Calculated properties

| compound | space group | functional | theoretical smallest valence-to-conduction band separation at the same k-point [eV] | theoretical Eg^SOC [eV] |
|---|---|---|---|---|
| Ca4Bi2O9 (calcium bismuth oxide) | P-3c1 | hybrid DFT (HSE06) | 3.21 | 3.18 |